Simulation summary

| Compound | Symmetry | Method | Electron density of states mass [m_e] | Effective density of conduction states at 300 K [per cm³] | Distance to the next conduction band [eV] | Hole mass [m_e] | Hole density of states mass [m_e] | Effective density of valence states at 300 K [per cm³] |
|---|---|---|---|---|---|---|---|---|
| C30H36S4 | P-1, no. 2 | r2SCAN+rVV10 | 12 | 1.1e+21 | 1.09 | 1.8 | 2.4 | 9.6e+19 |
| Rb2Pd(NO2)2Cl2 | Cmce, no. 64 | r²SCAN | 6.5 | 4.1e+20 | 0.00 | 3.3 | 5.7 | 3.4e+20 |
| C14H12N4O4 | P-1, no. 2 | r2SCAN+rVV10 | 3.9 | 1.9e+20 | 0.33 | 9.4 | 6.6 | 4.2e+20 |
| magnesium cyanamide | R-3m, no. 166 | r²SCAN | 2.2 | 8.4e+19 | 3.02 | 1.6 | 3.2 | 1.5e+20 |